DD-r²SCAN gives a S-for-O substitution complexed with an O monovacancy (S_O–V_O) in beta-Ga2O3 (at O sites with 3 Ga neighbors (average 1.91 Å) and 3 Ga neighbors (average 1.91 Å), spin moment 0 μB in the +2 charge state and 1 μB in the +1 charge state, with the +2 charge state in a metastable structure) (remark: one charge is never the lowest (negative U); one vibration describes it poorly; such values missed their lab check) a dimensionless Huang–Rhys coupling constant S for the defect relaxing in charge state +2 from its charge +1 geometry of 90, an effective mode energy in charge state +2, one-dimensional +2/+1 configuration coordinate of 15 meV and an effective mode energy in charge state +1, one-dimensional +2/+1 configuration coordinate of 22 meV.

r2SCAN gives Al on Si's site next to interstitial F in 4H-SiC (P63mc) (on the hexagonal site of Si, net spin 0 μB at charge 0 and 1 μB at charge -1, in a metastable form at charge 0) (remark: a lower electronic state was found; one charge is never the lowest (negative U); one vibration describes it poorly; from an extrapolated curve; such values missed their lab check) a dimensionless Huang–Rhys coupling constant S for the defect relaxing in charge state -1 from its charge 0 geometry of 92.

r2SCAN gives F on O's site next to Hf on Si's site in alpha-quartz SiO2 (P3221) (net spin 0 μB at charge +1 and 1 μB at charge 0, in a metastable form at charge 0) (remark: it has rearranged away from the named sites; one charge is never the lowest (negative U); one vibration describes it poorly; such values missed their lab check) a dimensionless Huang–Rhys coupling constant S for the defect relaxing in charge state +1 from its charge 0 geometry of 80, an effective mode energy in charge state +1, one-dimensional +1/0 configuration coordinate of 20 meV, an effective mode energy in charge state 0, one-dimensional +1/0 configuration coordinate of 14 meV and an emission bandwidth at 0 K for hole capture by a center of charge 0 of 0.51 eV.

HSE06 predicts that a vacancy of B in h-BN (P63/mmc) (net spin 1 μB at charge -2 and 0 μB at charge -3, in a metastable form at charge -2) (remark: an unsure charge correction; one vibration describes it poorly; such values missed their lab check) has a dimensionless Huang–Rhys coupling constant S for the defect relaxing in charge state -2 from its charge -3 geometry of 40, an effective mode energy in charge state -2, one-dimensional -2/-3 configuration coordinate of 31 meV, a dimensionless Huang–Rhys coupling constant S for the defect relaxing in charge state -3 from its charge -2 geometry of 7.9, an effective mode energy in charge state -3, one-dimensional -2/-3 configuration coordinate of 72 meV and a luminescence band width at 0 K for capture of an electron by the defect with charge -2 of 0.36 eV.

HSE06 predicts that a Be-for-Ga substitution complexed with an As monovacancy (Be_Ga–V_As) in GaAs (total magnetization 1 μB (charge +1) and 0 μB (charge 0), defect in a metastable atomic configuration at charges +1 and 0) (remark: one charge is never the lowest (negative U); one vibration describes it poorly; from an extrapolated curve; such values missed their lab check) has a dimensionless Huang–Rhys coupling constant S for the defect relaxing in charge state +1 from its charge 0 geometry of 74.